Simulation summary

When an H atom (of a hydroxyl; nearest O at 0.981 and 1.80 Å; its O has Ga at 2.02 Å (which has 6 O), In at 2.23 Å (5 O), In at 2.48 Å (5 O)) at interstitial H (charge +1; as a hydroxyl; nearest metals In at 2.3 Å, Ga at 2.4 Å, In at 2.5 Å, Ga at 2.6 Å and Ga at 2.9 Å) in InGaZnO4 with an amorphous structure is calculated with LAK on r²SCAN geometries (remark: such values missed their lab check, which had only other elements; a learned potential made the glass), the C_Q(²H) is 0.240 MHz and the EFG tensor asymmetry is 0.04.